Computed values

With r²SCAN+D4, we obtain for AlClScTe3 (P-3m1, #164) a D_calc of 4.32 g/cc, a decomposition energy ΔEd (compound minus competing phases) of 124 meV atom⁻¹ and a density of states at the Fermi level of 0.36 per eV per atom.

With derived from HSE06, and from the study of self-trapping (r²SCAN, with the carrier's self-interaction removed), with any spin-orbit correction, we obtain for F12Sn3Sr (C2, #5) a calculated separation of the self-trapped hole level from the CBM (any SOC correction included in the gap) of 1.66 eV.

Calculations on Co2InZr (Fm-3m, #225) with r2SCAN meta-GGA yield a formation energy per atom of -0.3 eV per atom.

With r2SCAN meta-GGA, we obtain for AlNaO2(010) (Cm, #8) a specific surface energy of 1.2 J/m2.

With HSE06 hybrid DFT, we obtain for GdIn3Ga8F36 (P-3) a calculated band gap Eg of 7.2 eV.

With r2SCAN meta-GGA, we obtain for Li9N16Ta11 (R-3m, #166) a calculated band gap Eg of 0.0 eV.

Calculations on As3GeLiSi2 (P63/m, #176) with r²SCAN+rVV10 yield a volume of 25 Å3/atom.

Calculations on CSc2 (Fd-3m, #227) with r2SCAN meta-GGA yield a net spin moment of 0.0 Bohr magnetons per atom.

With r2SCAN meta-GGA, we obtain for Ca2Mg3H2Si2O8 (P21/c) a D_calc of 2.82 g/cc, a decomposition energy ΔEd (compound minus competing phases) of 13 meV atom⁻¹ and a cohesion energy of 5.40 eV per atom.

With r²SCAN+rVV10, we obtain for In2NNa2Zr2 (P-3m1, #164) a G-modulus of 19 GPa and a Young's modulus (Y) of 51 GPa.

With r2SCAN meta-GGA, we obtain for O6Sc3Y (Ia-3, #206) a B0 of 175 GPa.

With RPBE, we obtain for CrCuO2(01-12) (R-3m, #166) a ΔE_ads(OH) at the RPBE level of 0.18 eV.